First-principles data

Calculations on Pd3Ag2Au4 (space group C2/m, No. 12) with r2SCAN meta-GGA yield a real part ε1 of the complex permittivity for 633 nm light of -6.8 and an ε2 at 633 nm of 15.
Calculations on ScRhSb (space group F-43m, No. 216) with r2SCAN meta-GGA yield a real part ε1 of the complex permittivity for 633 nm light of 13 and an ε2 at 633 nm of 2.0.
Calculations on YScGa4 (space group F-43m, No. 216) with r2SCAN meta-GGA yield a real part ε1 of the complex permittivity for 633 nm light of 6.0 and an ε2 at 633 nm of 30.
Calculations on SrLaB12 (space group P4/mmm) with r2SCAN meta-GGA yield a real part ε1 of the complex permittivity for 633 nm light of 5.9 and an ε2 at 633 nm of 0.71.
With r2SCAN meta-GGA, we obtain for Ir2NiGa (space group Fm-3m, No. 225) a real part ε1 of the complex permittivity for 633 nm light of 3.6 and an ε2 at 633 nm of 31.
Calculations on Sc3Cu4Sn2Si2 (space group Immm) with r2SCAN meta-GGA yield a real part ε1 of the complex permittivity for 633 nm light of 7.8 and an ε2 at 633 nm of 21.
With r2SCAN meta-GGA, we obtain for Ta3GeB2 (space group P63/mmc) a real part ε1 of the complex permittivity for 633 nm light of 3.4 and an ε2 at 633 nm of 24.
Calculations on La2Sc2Ge2H (space group I4/mmm, No. 139) with r2SCAN meta-GGA yield a real part ε1 of the complex permittivity for 633 nm light of 5.8 and an ε2 at 633 nm of 17.
With r2SCAN meta-GGA, we obtain for MoRh2Pt (space group Amm2, No. 38) a real part ε1 of the complex permittivity for 633 nm light of 6.7 and an ε2 at 633 nm of 49.
Calculations on Mg2TiZn6 (space group P6/mmm, No. 191) with r2SCAN meta-GGA yield a real part ε1 of the complex permittivity for 633 nm light of -9.7 and an ε2 at 633 nm of 26.
With r2SCAN meta-GGA, we obtain for CaBi3O6 (space group R-3, No. 148) a real part ε1 of the complex permittivity for 633 nm light of 4.4 and an ε2 at 633 nm of 1.1.
Calculations on Hf2TiAuC (space group P4/mmm, No. 123) with r2SCAN meta-GGA yield a real part ε1 of the complex permittivity for 633 nm light of 8.5 and an ε2 at 633 nm of 17.
With r2SCAN meta-GGA, we obtain for CaLa4Pt4 (space group I4/m, No. 87) a real part ε1 of the complex permittivity for 633 nm light of -7.8 and an ε2 at 633 nm of 12.
Calculations on Y2Ru5SiB2 (space group P4/mbm, No. 127) with r2SCAN meta-GGA yield a real part ε1 of the complex permittivity for 633 nm light of 3.0 and an ε2 at 633 nm of 13.
Calculations on FeB4 (space group P63/mmc) with r2SCAN meta-GGA yield a real part ε1 of the complex permittivity for 633 nm light of 4.9 and an ε2 at 633 nm of 18.
Calculations on Ni3PtGa2 (space group Cmmm, No. 65) with r2SCAN meta-GGA yield a real part ε1 of the complex permittivity for 633 nm light of -7.1 and an ε2 at 633 nm of 21.
Calculations on Hf3ZnAl3 (space group C2/m, No. 12) with r2SCAN meta-GGA yield a real part ε1 of the complex permittivity for 633 nm light of 2.7 and an ε2 at 633 nm of 18.
Calculations on La2NiGe2 (space group C2/m, No. 12) with r2SCAN meta-GGA yield a real part ε1 of the complex permittivity for 633 nm light of 4.7 and an ε2 at 633 nm of 15.
With r2SCAN meta-GGA, we obtain for Y2GaAlGe (space group Pmmn, No. 59) a real part ε1 of the complex permittivity for 633 nm light of -1.1 and an ε2 at 633 nm of 16.
Calculations on Sr2AgAu4Ga3 (space group P-4m2, No. 115) with r2SCAN meta-GGA yield a real part ε1 of the complex permittivity for 633 nm light of -15 and an ε2 at 633 nm of 14.
With r2SCAN meta-GGA, we obtain for LaRhPdAs2 (space group P4/nmm, No. 129) a real part ε1 of the complex permittivity for 633 nm light of -0.42 and an ε2 at 633 nm of 9.9.
Calculations on Ca2Au3Ga2 (space group C2/m) with r2SCAN meta-GGA yield a real part ε1 of the complex permittivity for 633 nm light of -9.6 and an ε2 at 633 nm of 19.
With r2SCAN meta-GGA, we obtain for Sc6Ag5Zn (space group Cmmm, No. 65) a real part ε1 of the complex permittivity for 633 nm light of -1.9 and an ε2 at 633 nm of 7.5.
With r2SCAN meta-GGA, we obtain for La2Ir4ZnGe3 (space group P-4m2, No. 115) a real part ε1 of the complex permittivity for 633 nm light of 4.2 and an ε2 at 633 nm of 21.
Calculations on TiPtSi (space group Pnma, No. 62) with r2SCAN meta-GGA yield a real part ε1 of the complex permittivity for 633 nm light of 3.4 and an ε2 at 633 nm of 23.
Calculations on MnNiPdGa (space group F-43m, No. 216) with r2SCAN meta-GGA yield a real part ε1 of the complex permittivity for 633 nm light of -2.0 and an ε2 at 633 nm of 11.
Calculations on AsTe3 (space group Cmmm, No. 65) with r2SCAN+rVV10 yield a real part ε1 of the complex permittivity for 633 nm light of -35 and an ε2 at 633 nm of 5.5.
With r2SCAN meta-GGA, we obtain for AcPdSi3 (space group I4mm, No. 107) a real part ε1 of the complex permittivity for 633 nm light of 5.0 and an ε2 at 633 nm of 21.
With r2SCAN meta-GGA, we obtain for CaFe2Si2 (space group I4/mmm) a real part ε1 of the complex permittivity for 633 nm light of 2.3 and an ε2 at 633 nm of 18.
Calculations on NaAuGe (space group Imm2, No. 44) with r2SCAN meta-GGA yield a real part ε1 of the complex permittivity for 633 nm light of 3.1 and an ε2 at 633 nm of 16.
With r2SCAN meta-GGA, we obtain for NiRh5Zn6 (space group Immm, No. 71) a real part ε1 of the complex permittivity for 633 nm light of -0.72 and an ε2 at 633 nm of 17.
Calculations on PdTeSe (space group P3m1) with r2SCAN+rVV10 yield a real part ε1 of the complex permittivity for 633 nm light of -22 and an ε2 at 633 nm of 27.